When one impact of a neutral 50 eV Ar atom on pristine Si(100) in the p(2×2) asymmetric-dimer structure (incident at 75° from the normal, on a line that passes 0.90 Å from Si at the top and 1.96 Å from Si 0.7 Å below the top, slab at 0 K, at the moment of the greatest force on the projectile) is calculated with PBEsol on r²SCAN geometries (remark: not checked against measurements; one trajectory, not a mean), the potential energy (relative to the slab at rest and the projectile far away) is 8.88 eV.

When one impact of a neutral 8 eV He atom on bare W(100) (incident along the normal, on a line that passes 1.45 Å from W at the top and 1.70 Å from W at the top, slab at 0 K, at the moment of the greatest force on the projectile) is calculated with PBEsol on r²SCAN geometries (remark: not checked against measurements; one trajectory, not a mean), the potential energy (relative to the slab at rest and the projectile far away) is 5.90 eV.

We ran DFT-r2SCAN on one impact of a neutral 15 eV Ar atom on rearranged form of amorphous Si3N4 with NH2 and NH (incident along the normal, on a line that passes 1.12 Å from N 4.2 Å below the top and 0.41 Å from Si 5.2 Å below the top, slab at 0 K, at the moment of the greatest force on the projectile) (remark: not checked against measurements; one trajectory, not a mean; a learned potential made the glass) and found that its potential energy (relative to the slab at rest and the projectile far away) is 5.50 eV.

We ran PBEsol on r²SCAN geometries on one impact of a neutral 14.3 eV Xe atom on bare (111) face of Pt (incident angle 45° (0° = normal), undeflected path 0.94 Å from one Pt and 1.90 Å from a second, both in the topmost layer, sample at 0 K, frame with the highest force on the projectile) (remark: not checked against measurements; one trajectory, not a mean) and found that its potential energy (relative to the slab at rest and the projectile far away) is 4.35 eV.

When one impact of a neutral 5 eV Ar atom on (0001) surface of graphite (incident angle 60° (0° = normal), undeflected path 1.62 Å from one C and 0.99 Å from a second, both in the topmost layer, sample at 0 K, frame with the highest force on the projectile) is calculated with DFT-r2SCAN (remark: not checked against measurements; one trajectory, not a mean), the potential energy (relative to the slab at rest and the projectile far away) is 0.95 eV.

We ran DFT-r2SCAN on one impact of a neutral 35 eV Ar atom on rearranged form of amorphous SiO2 with F (incident along the normal, on a line that passes 0.56 Å from F 1.4 Å below the top and 0.92 Å from Si 2.3 Å below the top, slab at 0 K, at the moment of the greatest force on the projectile) (remark: not checked against measurements; one trajectory, not a mean; a learned potential made the glass) and found that its potential energy (relative to the slab at rest and the projectile far away) is 11.63 eV.

When one impact of a neutral 25 eV H atom on clean (-111) surface of monoclinic HfO<sub>2</sub> (incident along the normal, aimed at a point 0.1 Å from the highest Hf atom, on a line that passes 1.69 Å from O at the top and 0.10 Å from Hf 0.9 Å below the top, slab at 0 K, at the moment of the greatest force on the projectile) is calculated with r²SCAN+rVV10 on r²SCAN geometries (remark: not checked against measurements; one trajectory, not a mean), the potential energy (relative to the slab at rest and the projectile far away) is 24.37 eV.

When one impact of a neutral 25 eV Ar atom on bare (0001) face of Ru (incident along the normal, aimed at a point 0.1 Å from the middle of the widest gap between the top atoms, on a line that passes 1.46 Å from Ru at the top and 1.58 Å from Ru at the top, slab at 0 K, at the moment of the greatest force on the projectile) is calculated with DFT-r2SCAN (remark: not checked against measurements; one trajectory, not a mean), the potential energy (relative to the slab at rest and the projectile far away) is 14.82 eV.

When one impact of a neutral 25 eV Ar atom on Mo(110), with half a layer of O in threefold hollows (2×1) (incident along the normal, on a line that passes 0.72 Å from O 1.1 Å above the top and 0.97 Å from Mo 0.1 Å below the top, slab at 0 K, at the moment of the greatest force on the projectile) is calculated with r²SCAN+rVV10 on r²SCAN geometries (remark: not checked against measurements; one trajectory, not a mean), the potential energy (relative to the slab at rest and the projectile far away) is 13.89 eV.

When one impact of a neutral 25 eV Ar atom on clean Si<sub>0.5</sub>Ge<sub>0.5</sub>(100) with the p(2×2) buckled-dimer reconstruction (incident along the normal, aimed at a point 0.1 Å from the highest Si atom, on a line that passes 0.10 Å from Si 0.9 Å below the top and 1.97 Å from Ge 3.1 Å below the top, slab at 0 K, at the moment of the greatest force on the projectile) is calculated with HSE06 on r²SCAN geometries (remark: not checked against measurements; one trajectory, not a mean), the potential energy (relative to the slab at rest and the projectile far away) is 12.56 eV.

We ran PBEsol on r²SCAN geometries on one impact of a neutral 25 eV Ne atom on GaN(0001), with three Cl for every four top Ga atoms (incident along the normal, on a line that passes 1.42 Å from Cl 1.8 Å above the top and 0.16 Å from Ga 0.1 Å below the top, slab at 0 K, at the moment of the greatest force on the projectile) (remark: not checked against measurements; one trajectory, not a mean) and found that its potential energy (relative to the slab at rest and the projectile far away) is 9.76 eV.